ωB97X-D3(BJ) run on gas-phase formation of NiH₂ and HCl from NiHCl and H₂ by protonolysis finished: first reactant's reacting Ni–Cl bond length = 2.12 Å, Mayer bond index for the Ni-Cl bond that reacts in the first reactant = 0.98, Hirshfeld charge of Ni in the first reactant = 0.42 e, length of the H-H bond of the second reactant that undergoes reaction = 0.76 Å, Mayer bond order (MBO) of the second reactant's reacting H–H bond = 1.00